When monoclinic Ga2AlBAs4 (Cm, #8) is calculated with PET-OMat-S (machine-learned potential), the mean atomic volume is 21.0 Å3/atom.
When monoclinic Hf2Zr3S7Se3 (Cm, #8) is calculated with r²SCAN+rVV10, the mean atomic volume is 23.5 Å3/atom.
When Mg2Hg3Te3SSe (C2221) is calculated with GGA-PBEsol, the mean atomic volume is 30.6 Å3/atom.
We ran GGA-PBEsol on monoclinic Ag3Br5 (C2/m, #12) and found that its mean atomic volume is 26.7 Å3/atom.
When monoclinic CaPdGa2Si (C2, #5) is calculated with GGA-PBEsol, the mean atomic volume is 17.8 Å3/atom.
We ran SevenNet-l3i5 (machine-learned potential) on monoclinic LiMgLa2Au4Zn4 (C2/m, #12) and found that its mean atomic volume is 20.7 Å3/atom.
We ran GGA-PBEsol on orthorhombic Sr3SnGe2F18 (Immm, #71) and found that its mean atomic volume is 19.4 Å3/atom.
When monoclinic Ag2ZnSi2 (C2/m, #12) is calculated with GGA-PBEsol, the mean atomic volume is 17.4 Å3/atom.